{"compound": "Pca2₁ HfO₂", "system": "coherent (nucleation-free) switching with polar-spacer role reversal, (001) film, +1% biaxial strain", "method": "PBEsol", "remark": "not checked against measurements", "switching barrier [meV per formula unit]": 82.4, "spontaneous polarization (half the charge switched along c) [μC/cm²]": 51.1}